{"formula": "β-Ga₂O₃", "sg": "No. 12", "case": "Ca_Ga–V_Ga center, Ga sites: CN = 4 to O, d_avg = 1.84 Å, and CN = 4 to O, d_avg = 1.84 Å, M = 4 μB (q = +2), 3 μB (q = +1), metastable at q = +1", "xc": "HSE", "remark": "it has rearranged away from the named sites; one charge is never the lowest (negative U); the same atoms are lower as another defect; the spin is unsure; such energies were too low in their lab check", "vertical luminescence energy for conduction-band electron capture, initial defect charge +2 [eV]": 2.19}
{"formula": "amorphous SiO2 with 4.1 OH per nm²", "case": "reaction O-H* + O-VCl3* → (O)2VCl2* + HCl (later ligand exchange; following O-H* + VCl4 → O-VCl3* + HCl; the grafted V is bonded to one O and one OH of the surface), 1.45 nm² cell", "xc": "HSE06-D3(BJ)//r²SCAN+rVV10 with a CCSD(T) cluster correction", "remark": "not checked against measurements; one patch of a glass that a learned potential made", "reaction energy to the separated products [eV]": 0.66, "energy of reaction to the adsorbed products (desorption not included) [eV]": 0.31, "desorption energy of the gaseous product [eV]": 0.35}
{"formula": "GeS₂ in the amorphous state", "case": "reaction S-S + HCl → S-Cl + H-S of one molecule with one S-S bond, bond length 2.06 Å at one typical site, S under attack bonded to 1 S and 1 Ge, leaving S to 1 S and 1 Ge, inclined 94° to the bond", "xc": "r²SCAN+rVV10", "remark": "barely checked against measurements; a learned potential made the glass; probably about 0.2 eV too low, to judge by coupled cluster on molecules", "transition state energy E_TS (referenced to the free gas and pristine glass) [eV]": 1.63, "activation energy relative to the molecule's lowest-energy state next to the bond [eV]": 1.96}
{"formula": "bare rutile TiO₂(110)", "case": "ordered monolayer of the sulfonic acid C18H38O3S (R-SO3H → RSO3* + H*, R = octadecyl, H* on a surface anion), molecular coverage 5.23 nm⁻², 2 per periodic cell", "xc": "optB88-vdW on rev-vdW-DF2 geometries", "remark": "not checked against measurements; sensitive to the slab's thickness; not every molecule is bonded to the surface; protons moved, so the layer isn't quite the equation's product", "grafting energy per molecule from the vapour onto the ungrafted surface (favourable when negative) [eV]": -3.72}
{"formula": "an Al vacancy near the interface of Al2O3 on Al0.25Ga0.75N(0001)", "case": "0.8 Å into the Al0.25Ga0.75N from interface 1, the Ga face, (0001), of Al0.25Ga0.75N against Al2O3, at a site bonded to 3 N + 1 O", "xc": "HISS", "remark": "one site in one model; the defect moves or rebonds away from this site; includes a wider rearrangement of the stack; not converged with the cell's size; the same calculation in HSE06 missed its lab check", "U_eff (q = +3) [eV]": 0.80, "U_eff (q = +2) [eV]": 0.40}
{"formula": "intermediate in the aqueous cleavage of the Si-O bond of Si(C2H5)(CH3)2-OSiH3 (a cluster model of a silylated oxide or low-k film) by HF2⁻", "case": "3 further explicit waters, etchant at 1 mol/L, associative path; at this point: adduct", "xc": "B3LYP-D4/C-PCM", "length of the Si–O bond to the leaving group [Å]": 1.882, "interatomic distance between Si and F in the new bond [Å]": 1.982, "entering group–reaction centre–leaving group bond angle [deg]": 177}
{"formula": "protolytic elimination of HCl from Nb(NH₂)₂Cl₃ + NH₃ to form Nb(NH₂)₃Cl₂ in the gas phase", "xc": "ωB97M-V//ωB97X-D3(BJ)", "remark": "this method missed its lab check on activation energies; the saddle lies below the separated products", "enthalpic barrier at 298 K from infinitely separated reactants along the singlet reaction path [kJ/mol]": 27.8}
{"formula": "hexagonal BN", "case": "Mg_B–Si_B center, at the measured lattice, charge +1, spin 1/2, about C1 symmetry, nucleus: N with 2 B at 1.43 to 1.44 Å and 1 Mg at 2.00 Å, with the most spin", "xc": "HSE", "site-projected net spin of p character (PAW sphere) [electrons]": 0.478}